First-principles data

diyttrium carbide electride by r2SCAN+rVV10 -> interlayer sliding barrier 9.00 meV/Å^2, sliding barrier ΔE$_{slide}$ (larger value if there are two inequivalent gaps) 9.00 meV/Å^2
TiSeCl (P2$_{1}$/m) by r2SCAN+rVV10 -> interlayer sliding barrier 2.82 meV/Å^2, sliding barrier ΔE$_{slide}$ (larger value if there are two inequivalent gaps) 2.82 meV/Å^2
manganese niobium sulfide Mn$_{2}$NbS$_{6}$ (C2/m) by r2SCAN+rVV10 -> interlayer sliding barrier 1.46 meV/Å^2, sliding barrier ΔE$_{slide}$ (larger value if there are two inequivalent gaps) 1.46 meV/Å^2
chromium silicon telluride (R$\bar{3}$) by r2SCAN+rVV10 -> interlayer sliding barrier 1.59 meV/Å^2, sliding barrier ΔE$_{slide}$ (larger value if there are two inequivalent gaps) 1.59 meV/Å^2
strontium subnitride (R$\bar{3}$m) by r2SCAN+rVV10 -> interlayer sliding barrier 0.64 meV/Å^2, sliding barrier ΔE$_{slide}$ (larger value if there are two inequivalent gaps) 0.64 meV/Å^2
Tl2MoI6 (R-3) by r2SCAN+rVV10 -> interlayer sliding barrier 4.13 meV/Å^2, sliding barrier ΔE$_{slide}$ (larger value if there are two inequivalent gaps) 4.13 meV/Å^2
cobalt platinum niobium selenide Co$_{2}$PtNb$_{4}$Se$_{12}$ (C2/m) by r2SCAN+rVV10 -> interlayer sliding barrier 3.48 meV/Å^2, sliding barrier ΔE$_{slide}$ (larger value if there are two inequivalent gaps) 3.48 meV/Å^2
Sb$_{3}$Te$_{2}$ (C2/m) by r2SCAN+D4 -> interlayer sliding barrier 2.99 meV/Å^2
diindium pentatelluride (C2/m) by r2SCAN+rVV10 -> interlayer sliding barrier 4.02 meV/Å^2, sliding barrier ΔE$_{slide}$ (larger value if there are two inequivalent gaps) 4.02 meV/Å^2
Te$_{2}$Se (P6$_{3}$mc) by r2SCAN+D4 -> interlayer sliding barrier 1.53 meV/Å^2, sliding barrier ΔE$_{slide}$ (larger value if there are two inequivalent gaps) 1.53 meV/Å^2
VSe$_{2}$I$_{2}$ (C2/m) by r2SCAN+D4 -> interlayer sliding barrier 0.73 meV/Å^2
ZrTe5 (Cmcm) by r2SCAN+D4 -> interlayer sliding barrier 2.95 meV/Å^2, sliding barrier ΔE$_{slide}$ (larger value if there are two inequivalent gaps) 2.95 meV/Å^2